α-aluminium oxide (space group R-3c, No. 167), Ag dopant on an Al site (AgAl), charge 0, spin 1, about C3 symmetry, nucleus: O with 4 Al at 1.84 to 2.00 Å, 4.2 Å from the atom with the most spin, mean of 3 alike | DD-PBE0 on HSE06 geometries | ¹⁷O Fermi contact term: -2.55 MHz | ¹⁷O dipolar hyperfine coupling T (A∥ = a$_{iso}$ + 2T): -1.03 MHz | ¹⁷O nuclear quadrupole coupling e²Qq/h: 2.20 MHz | spin density integrated over the atom's Voronoi cell: 0.011 electrons
monoclinic zirconium oxide, Ti-vacancy pair (TiZr–VO), charge -1, spin 1/2, on the O site with 3 Zr at a mean 2.09 Å, about C1 symmetry, nucleus: O with 3 Zr at 2.12 to 2.26 Å and 1 Ti at 2.18 Å, 2.18 Å from the atom with the most spin | HSE06 hybrid DFT | ¹⁷O Fermi contact term: 2.79 MHz | ¹⁷O dipolar hyperfine coupling T (A∥ = a$_{iso}$ + 2T): 2.06 MHz | spin density integrated over the atom's Voronoi cell: 0.017 electrons | p contribution to the site's PAW-sphere spin magnetisation: -0.003 electrons
HfO2 (space group Pca21), Sr on Hf's site next to Ta on Hf's site, charge -2, spin 1/2, about C1 symmetry, nucleus: O with 1 Ta at 2.05 Å and 2 Hf at 2.12 to 2.16 Å, 2.05 Å from the atom with the most spin | r2SCAN on HSE06 geometries (remark: the electron may be partly the host's own; in a test radical the isotropic part was over 25% off the all-electron value) | ¹⁷O Fermi contact term: -1.02 MHz | ¹⁷O dipolar hyperfine coupling T (A∥ = a$_{iso}$ + 2T): -3.81 MHz
hafnium zirconate (HfZrO$_{4}$) (space group Pc, No. 7), F-W pair (FO–WHf), polar orthorhombic phase, Hf and Zr in alternate (001) planes, charge +1, spin 1, on the O site with 2 Hf and 1 Zr at a mean 2.11 Å, about C1 symmetry, nucleus: O with 1 W at 2.07 Å, 2 Zr at 2.15 to 2.28 Å and 1 Hf at 2.23 Å, 2.07 Å from the atom with the most spin | PBEsol on HSE06 geometries | ¹⁷O Fermi contact term: 1.77 MHz | ¹⁷O dipolar hyperfine coupling T (A∥ = a$_{iso}$ + 2T): 2.02 MHz | spin density integrated over the atom's Voronoi cell: 0.071 electrons
cubic yttrium(III) oxide (space group Ia-3, No. 206), Al dopant on an Y site (AlY), charge +1, spin 1/2, on the Y site with 6 O at a mean 2.28 Å, about C1 symmetry, nucleus: O with 4 Y at 2.23 to 2.36 Å, 2.76 Å from the atom with the most spin | r2SCAN on HSE06 geometries (remark: in a test radical the isotropic part was over 25% off the all-electron value) | ¹⁷O Fermi contact term: -17.3 MHz | ¹⁷O dipolar hyperfine coupling T (A∥ = a$_{iso}$ + 2T): -14.7 MHz
alpha-quartz silicon dioxide (space group P3$_{2}$21, No. 154), Al-Hf pair (AlSi–HfSi), charge 0, spin 1/2, about C1 symmetry, nucleus: O with 2 Si at 1.61 to 1.62 Å, 4.75 Å from the atom with the most spin | r2SCAN on HSE06 geometries (remark: HSE06, which gave the structure, may spread the hole too far; in a test radical the isotropic part was over 25% off the all-electron value) | ¹⁷O Fermi contact term: -2.65 MHz | ¹⁷O dipolar hyperfine coupling T (A∥ = a$_{iso}$ + 2T): -6.76 MHz
anatase (titania), Cr dopant on a Ti site (CrTi), charge +2, spin 1, about Cs symmetry, nucleus: O with 1 Cr at 1.78 Å and 2 Ti at 2.02 Å, 1.78 Å from the atom with the most spin | PBEsol on HSE06 geometries (remark: a lower, rearranged state exists; the ground state is unsure; not a gapped ground state in this method) | ¹⁷O Fermi contact term: 1.55 MHz | ¹⁷O dipolar hyperfine coupling T (A∥ = a$_{iso}$ + 2T): -3.20 MHz | ¹⁷O nuclear quadrupole coupling e²Qq/h: -1.54 MHz | spin density integrated over the atom's Voronoi cell: -0.010 electrons
zinc-blende GaAs (space group F-43m), Be on Ga's site next to O on As's site, charge -1, spin 1/2, about Cs symmetry, nucleus: O with 1 Be at 1.62 Å and 2 Ga at 2.02 Å, part of the defect, 3.08 Å from the atom with the most spin | HSE06 hybrid DFT (remark: this charge is never the stable one) | ¹⁷O Fermi contact term: -105 MHz | ¹⁷O dipolar hyperfine coupling T (A∥ = a$_{iso}$ + 2T): -7.52 MHz | ¹⁷O nuclear quadrupole coupling e²Qq/h: 6.09 MHz | electric field gradient asymmetry parameter: 0.46 | spin density integrated over the atom's Voronoi cell: 0.082 electrons | net s-electron spin within the atom's projector augmented-wave sphere: 0.012 electrons
β-gallia, In-O pair (In$_\text{Ga}$–O$_\text{i}$), charge -1, spin 1/2, on the Ga site with 6 O at a mean 2.00 Å, about C1 symmetry, nucleus: O with 3 Ga at 1.86 to 1.92 Å, 2.15 Å from the atom with the most spin | r2SCAN on HSE06 geometries (remark: this charge is never the stable one; in a test radical the isotropic part was over 25% off the all-electron value) | ¹⁷O Fermi contact term: -62.6 MHz | ¹⁷O dipolar hyperfine coupling T (A∥ = a$_{iso}$ + 2T): -31.8 MHz
rutile GeO2 (space group P42/mnm), Cu on Ge's site, charge 0, spin 3/2, about Cs symmetry, nucleus: O with 2 Ge at 1.84 to 1.86 Å and 1 Cu at 1.90 Å, 1.9 Å from the atom with the most spin | HSE06 hybrid DFT | ¹⁷O Fermi contact term: -23.7 MHz | ¹⁷O dipolar hyperfine coupling T (A∥ = a$_{iso}$ + 2T): -10.4 MHz | ¹⁷O nuclear quadrupole coupling e²Qq/h: 8.66 MHz | electric field gradient asymmetry parameter: 0.19 | spin density integrated over the atom's Voronoi cell: 0.173 electrons | net s-electron spin within the atom's projector augmented-wave sphere: 0.009 electrons
magnesia (MgO), Li dopant on a Mg site (LiMg), charge 0, spin 1/2, about C4v symmetry, nucleus: O with 5 Mg at 2.14 to 2.21 Å and 1 Li at 2.30 Å, with the most spin | r2SCAN on HSE06 geometries (remark: HSE06, which gave the structure, may spread the hole too far; in a test radical the isotropic part was over 25% off the all-electron value) | ¹⁷O Fermi contact term: -50.6 MHz | ¹⁷O dipolar hyperfine coupling T (A∥ = a$_{iso}$ + 2T): -64.5 MHz
wurtzite ZnO (space group P63mc), Cu on Zn's site next to Li on Zn's site, charge -1, spin 1/2, about Cs symmetry, nucleus: O with 1 Cu at 1.86 Å, 2 Zn at 1.94 Å and 1 Li at 2.03 Å, 1.86 Å from the atom with the most spin | HSE06 hybrid DFT | ¹⁷O Fermi contact term: -33.4 MHz | ¹⁷O dipolar hyperfine coupling T (A∥ = a$_{iso}$ + 2T): -19.8 MHz | ¹⁷O nuclear quadrupole coupling e²Qq/h: 3.46 MHz | electric field gradient asymmetry parameter: 0.69 | spin density integrated over the atom's Voronoi cell: 0.114 electrons | net s-electron spin within the atom's projector augmented-wave sphere: 0.005 electrons